Crystal  Symmetry  System  Method  Remark  Result
Ta2NbWCo8  P-4m2  -  hybrid DFT (HSE06)  -  electronic density of states near the Fermi level (within about 0.4 eV) 0.783 states/eV per atom
Au6Sn2Bi3Sb  Amm2, no. 38  +1.6% [001] uniaxial strain, lateral dimensions fixed  DFT (r2SCAN)  -  electronic density of states near the Fermi level (within about 0.4 eV) 0.404 states/eV per atom; E(ε) − E(0) 2.146 meV/atom; stress along the uniaxial loading direction (positive for tension) 1.758 GPa
Hf4Zr4Mo3WIr4  P-43m, no. 215  (001) plane strained biaxially by +3%  DFT (r2SCAN)  -  electronic density of states near the Fermi level (within about 0.4 eV) 0.814 states/eV per atom; E(ε) − E(0) 35.21 meV/atom; average in-plane stress (tensile positive) 10.19 GPa
Pd7Co  I4/mmm, no. 139  -  DFT (LDA)  not the ground state  electronic density of states near the Fermi level (within about 0.4 eV) 1.609 states/eV per atom; largest local magnetic moment (spin contribution) 2.074 μB
AgAuGa2Te8  P-1, no. 2  -  DFT (LDA)  -  electronic density of states near the Fermi level (within about 0.4 eV) 0.512 states/eV per atom
Ti2NbVO8  P2/m, no. 10  -  r²SCAN-L  doubtful: the run may have ended in a false, metastable or unconverged electronic or spin state  electronic density of states near the Fermi level (within about 0.4 eV) 0.244 states/eV per atom; DOS spin polarization near EF 87.70 %; largest local magnetic moment (spin contribution) 1.673 μB
spinel MgTi2O4  -  -  SOGGA  -  electronic density of states near the Fermi level (within about 0.4 eV) 0.565 states/eV per atom
FePb2C6As6  P-31m, no. 162  -  DFT (LDA)  -  electronic density of states near the Fermi level (within about 0.4 eV) 0.483 states/eV per atom
Ir3RuO8  Immm, no. 71  +1% uniaxial strain parallel to [100]  DFT (r2SCAN)  -  electronic density of states near the Fermi level (within about 0.4 eV) 0.458 states/eV per atom; E(ε) − E(0) 1.707 meV/atom; stress along the uniaxial loading direction (positive for tension) 5.180 GPa
MoSn3Se8  P3m1, no. 156  -  MS1  doubtful: the average over energy may be far from the value at the Fermi level itself, and can even change the other way  electronic density of states near the Fermi level (within about 0.4 eV) 0.252 states/eV per atom
Au5Al2  C2/c, no. 15  in the Cd5Al2 lattice  SCAN  -  electronic density of states near the Fermi level (within about 0.4 eV) 0.323 states/eV per atom
Ba2SrY3Ag3In3  Imm2  -  OFR2  -  electronic density of states near the Fermi level (within about 0.4 eV) 0.698 states/eV per atom